DFT results

Cs5SiBiAs2 (No. 11), temperature: 300; r2SCAN meta-GGA; lattice thermal conductivity along c at 300 K by the Boltzmann equation in r2SCAN: 0.18 W/(m K)
CsAlSb4(001) (No. 62); r²SCAN+rVV10 (remark: may be polar); surface energy: 0.54 J/m²